brookite TiO2 with 2 Ce for Ti in 8 formula units, one quasi-random cell, stress-free, space group Pc; r2SCAN+rVV10 (remark: not checked against measurements; the brookite cell's phonons weren't tested); mean Ce–X distance (X = bonded atom): 2.219 angstrom; effective number of neighbours coordinating cerium: 5.9; mean Ti–X distance (X = bonded atom): 1.933 angstrom; effective number of neighbours coordinating titanium: 5.3
NbN (niobium nitride) [Fm-3m], [111] tensile deformation with full transverse and shear relaxation; DFT-r2SCAN (remark: in r2SCAN the structure is unstable, or nearly so, even before it's strained); σ_true at 1% tensile strain: 1.80 GPa; σ_true at 2.5% tensile strain: 4.73 GPa; σ_true at 5% tensile strain: 10.1 GPa; σ_true at 7.5% tensile strain: 14.6 GPa; σ_true at 10% tensile strain: 18.2 GPa; σ_true at 12.5% tensile strain: 20.2 GPa
acetone adsorbed on Ru(0001), with a quarter layer of O in hcp hollows (2×2), non-dissociative adsorption, θ = 0.99 nm⁻²; r2SCAN+rVV10; surface distortion energy: 0.04 eV; molecular deformation energy on adsorption: 0.08 eV; interaction energy (E_int) of the distorted fragments, adsorbate and surface: -1.38 eV; ΔE_c,nl on adsorption (nonlocal dispersion term): -0.37 eV
a-In–Ga–Zn–O with cation ratio In:Ga:Zn = 3:1:2, In atom (bonded to 5 O; 3.02 Å from the defect) at an O vacancy holding two H (charge +2; as one H on metal and a hydroxyl; the missing O was bonded to 4 In; nearest metals In at 2.0 Å, In at 2.2 Å, In at 2.3 Å, In at 2.5 Å and Ga at 3.5 Å); HSE06 on r2SCAN geometries (remark: such values missed their lab check, which had only other elements; a learned potential made the glass; includes a lasting rearrangement of the glass; the sign means little, as η is near 1); nuclear quadrupole interaction constant C_Q(¹¹⁵In): 141 MHz
ZrO2 in the tetragonal P42/nmc structure with Ga replacing 6.25% of the cations and F replacing 3.12% of the anions, zero stress, one Zr30Ga2O62F2 special quasirandom structure (SQS); DFT-r2SCAN (remark: not checked against measurements); smallest pseudocubic lattice constant: 5.091 angstrom; intermediate pseudocubic lattice parameter: 5.093 angstrom; longest pseudocubic lattice parameter: 5.254 angstrom
gaseous VO, name: vanadium monoxide; CCSD(T)//ωB97X-D3(BJ) (remark: not checked against measurements; spin-contaminated); adiabatic electron affinity E_ea: 1.20 eV; E(neutral) − E(anion) at the anion's equilibrium geometry: 1.20 eV
hydroxylated m-ZrO2(-111), bridging OH coverage 4.5 nm⁻², tetrakis(dimethylamido)hafnium adsorbed on a full inhibitor layer of butanal (bound by butanal + H* → C4H9O*; 3.0 per nm²), less one molecule per cell,, in-plane cell area 1.33 nm², pressure of the gas 10 Pa; transition-state theory on rev-vdW-DF2//r2SCAN+rVV10 (remark: not checked against measurements; with estimated vibrations); log10 θ_mol,eq (fractional, non-reactive) at 250 °C: -7.4
otherwise H-covered 4H-SiC(000-1) with bilayer steps, reaction SiH2Cl2(g) → SiH2Cl* + Cl* (dissociative adsorption) at two neighbouring atoms of a step's edge (bare Si and bare Si), 2.62 nm² cell; r2SCAN+rVV10 (remark: not checked against measurements; a structure isn't fully relaxed; its electronic state is in doubt); overall reaction energy, from the separated reactants to the product: -3.14 eV
(100) surface of Si0.5Ge0.5 whose dimers each carry OH on silicon and H on germanium, on alternate sides of the row, etch step (*Ge)2(*GeH)Si(OH) + HF(g) + HF(g) → (*Ge)2(*GeH)SiF + HF(g) + H2O(g) (HF replacing OH, with a second HF as the proton's relay), 1.22 nm² slab cell, reaction at the Si with starting bonds of 1.66 Å to O and 2.39, 2.39 and 2.46 Å to Ge, of which the 1.66 Å one is cleaved; HSE06-D3(BJ)//r2SCAN+rVV10 (remark: its k-points omit Γ, so the gap may be too wide; one random arrangement of the alloy); calculated thin-slab energy gap before the reaction step, taking surface states into account: 1.89 eV; vacuum-referenced highest occupied eigenvalue of the slab prior to the step: -4.99 eV; vacuum-aligned LUMO level of the starting slab: -3.10 eV; calculated E_g of the thin slab at the TS, surface states included: 1.91 eV; calculated band gap E_g of the thin slab after reaction (surface states included, any gas-phase product removed): 1.90 eV; vacuum-aligned highest occupied level of the product slab, free of gaseous products: -5.21 eV
2L In2S3 (α-In2Se3 type, fourfold sides outward, AbBcA BaCcB), site order bottom to top, uppercase = anion, E_ext = D/ε0 along +z (up), fixed ions; DFT (LDA) (remark: not checked against measurements); calculated bandgap at an external field of 2 V/nm: 0.802 eV
gaseous RuO2⁻, doublet, anion of: ruthenium dioxide; ωB97X-D3(BJ); harmonic vibrational wavenumber (mode 1 of 3, in increasing order): 179 cm-1; harmonic vibrational wavenumber (mode 2 of 3, in increasing order): 921 cm-1; harmonic vibrational wavenumber (mode 3 of 3, in increasing order): 972 cm-1
V + Sr system (two neutral atoms in free space), energetically lowest electronic state obtained; scalar-relativistic r2SCAN; energy of the second-lowest electron configuration found relative to the lowest at r = 0.9 Å: 0.96 eV; energy of the second-lowest electron configuration found relative to the lowest at r = 1 Å: 0.05 eV; energy of the second-lowest electron configuration found relative to the lowest at r = 1.1 Å: 0.50 eV; energy of the second-lowest electron configuration found relative to the lowest at r = 1.2 Å: 0.02 eV; energy of the second-lowest electron configuration found relative to the lowest at r = 1.3 Å: 0.28 eV; energy of the second-lowest electron configuration found relative to the lowest at r = 1.4 Å: 0.43 eV